DFT results

| crystal | space group | case | theory | remark | result |
|---|---|---|---|---|---|
| Ti<sub>4</sub>N | Pm-3m | - | PBEsol | - | volume per atom 14.0 Å3/atom |
| Hf2TaAu | P4/mmm | neutral Au-on-Ta antisite, 32-atom cell | PBEsol | doubtful: it relaxed to a cell whose proportions differ from the given one's by over 8% | DOS near E<sub>F</sub> (about ±0.4 eV) 0.944 states/eV per atom |
| Rh<sub>3</sub>V<sub>2</sub>(001) | Immm | 6.9 Å film | HSEsol | - | DOS near E<sub>F</sub> (about ±0.2 eV) 0.910 states/eV per atom |
| UK<sub>2</sub>F<sub>6</sub>(10-10) | P-62m | 5.7 Å film | PBEsol | - | VBM depth below vacuum 2.62 eV |
| Ag5PdAl9 | R3 | - | TM | doubtful: it includes the strain energy of another functional's geometry | ΔH<sub>f</sub> -0.03 eV/atom |
| CuPt<sub>3</sub>Sc<sub>3</sub>Ge<sub>2</sub> | P31m | yttrium substituting for scandium, 1 in 9 | r²SCAN+SOC | doubtful: it includes the strain energy of another functional's geometry | energy of substitution 0.04 eV |
| K<sub>3</sub>NO<sub>3</sub> | I4cm | chlorine substituting for oxygen (6-fold site), 1 in 12 | AM05 | - | total spin moment per cell 0.998 μB; largest single-site spin moment (m<sub>max</sub>) 0.201 μB |
| AgIn₂AsTe₂ | I-4m2 | - | PBEsol | doubtful: it relaxed to a cell whose proportions differ from the given one's by over 8% | G<sub>Hill</sub> 16.90 GPa; aggregate Young's modulus Y (VRH) 45.38 GPa; C<sub>11</sub> 74.08 GPa; C<sub>12</sub> 28.42 GPa; C<sub>13</sub> 40.75 GPa; C<sub>33</sub> 63.86 GPa |
| HfGeO<sub>4</sub> | P-42<sub>1</sub>m | silicon substituting for germanium, 1 in 4 | HSE06 | - | energy of substitution -2.64 eV |
| Sc<sub>3</sub>AsTe<sub>3</sub> | P2<sub>1</sub>/m | - | r²SCAN+SOC | doubtful: it includes the strain energy of another functional's geometry | ΔH<sub>f</sub> -1.45 eV/atom |
| ScMoB2 | Amm2 | (010) surface, 8.1 Å film | rev-vdW-DF2 | - | DOS near E<sub>F</sub> (about ±0.2 eV) 0.665 states/eV per atom |
| Y2CuSe | Cmcm | (100) surface, 7.7 Å film | r²SCAN+D3(BJ) | - | calculated band-gap energy 0.00 eV |
| UAsS(001) | P4/nmm | 7.9 Å film | r2SCAN | - | WF 4.28 eV |
| V<sub>2</sub>NbC<sub>2</sub> | R-3m | neutral missing carbon atom, 35-atom cell, from the pure elements | rev-vdW-DF2 | doubtful: it includes the strain energy of another functional's geometry | E<sub>form</sub> 1.55 eV |
| Cs2TaBr3ClI2 | Fmm2 | - | HSE06 | doubtful: a missing or small moment may come from starting with too little spin, or none | DOS near E<sub>F</sub> (about ±0.4 eV) 0.361 states/eV per atom |
| Ta<sub>2</sub>Cr<sub>2</sub>C<sub>3</sub> | P-1 | neutral helium at an interstitial site, 35-atom cell, from the pure elements | r2SCAN | - | E<sub>form</sub> 3.61 eV |
| AgNiSe<sub>3</sub>(010) | C2/m | 5.8 Å film | PBEsol+DMFT | - | long-time d-shell moment in the paramagnet (maximum over sites) 0.185 μB; maximum short-time (τ = 0) d-shell moment 1.073 μB; m*/m<sub>band</sub> 1.312 |
| Ag<sub>2</sub>BaGeSe<sub>4</sub> | I222 | bismuth substituting for selenium, 1 in 16 | PBEsol | - | energy of substitution 1.80 eV |
| AgAu<sub>4</sub>Mn(101) | P4/mmm | 9.4 Å film | HSE06 | not the ground state | WF 4.56 eV |
| Ga<sub>4</sub>In<sub>3</sub>AsSb<sub>6</sub> | Cm | neutral indium on the antimony site (site 3 of 6), 42-atom cell, from the pure elements | PBEsol | doubtful | E<sub>form</sub> 1.18 eV |
| Mg2SnO4 | Cmc21 | - | HSE06 | - | volume per atom 10.7 Å3/atom |
| Sn<sub>4</sub>Ti<sub>6</sub>Zr | C2/m | - | PBEsol | - | DOS near E<sub>F</sub> (about ±0.4 eV) 1.029 states/eV per atom |
| SnZnCu<sub>2</sub>S<sub>4</sub> | I-4 | hafnium substituting for zinc, 1 in 5 | HLE16 | doubtful | calculated largest gap near E<sub>F</sub> 0.774 eV |
| ZrHf<sub>5</sub>CO<sub>2</sub> | Cm | - | PBEsol | - | calculated band-gap energy 0.00 eV |